Calculated properties

When CaSc5Zn6 in Immm is calculated with r2SCAN, the density of states at the Fermi energy is 0.63 per eV per atom.
We ran r2SCAN on hexagonal Co3GaTa2 in P63/mmc and found that its density of states at the Fermi energy is 0.71 per eV per atom.
When hexagonal Ba2In12Pd7 in P-6 is calculated with r2SCAN, the density of states at the Fermi energy is 0.37 per eV per atom.
We ran r2SCAN on cubic PdPtScY in F-43m and found that its density of states at the Fermi energy is 0.57 per eV per atom.
When tetragonal CoIr2Ru in I4/mmm is calculated with r2SCAN, the density of states at the Fermi energy is 1.09 per eV per atom.
We ran r2SCAN on cubic AlNiRhZr in F-43m and found that its density of states at the Fermi energy is 0.22 per eV per atom.
We ran r2SCAN on Pd6Cu5Sb in Cmmm and found that its density of states at the Fermi energy is 0.30 per eV per atom.
We ran r2SCAN+rVV10 on monoclinic Au3Bi2Sn2 in C2/m and found that its density of states at the Fermi energy is 0.39 per eV per atom.
When monoclinic MoNb3W in C2/m is calculated with r2SCAN, the density of states at the Fermi energy is 0.73 per eV per atom.
We ran r2SCAN on orthorhombic Ag3SrZn2 in Cmcm and found that its density of states at the Fermi energy is 0.38 per eV per atom.
When NbW2Se2S4 in R3m is calculated with r2SCAN+rVV10, the density of states at the Fermi energy is 0.056 per eV per atom.
We ran r2SCAN+rVV10 on rhombohedral Te2V in R3m and found that its density of states at the Fermi energy is 0.11 per eV per atom.
We ran r2SCAN on monoclinic Hf2Sc3 in C2/c and found that its density of states at the Fermi energy is 1.34 per eV per atom.
When rhombohedral Al2Au4Hf in R-3m is calculated with r2SCAN, the density of states at the Fermi energy is 0.47 per eV per atom.
When tetragonal Au5BaLa4 in P4/mmm is calculated with r2SCAN, the density of states at the Fermi energy is 0.75 per eV per atom.
When cubic CeH7Ni4Pd in F-43m is calculated with r2SCAN, the density of states at the Fermi energy is 0.22 per eV per atom.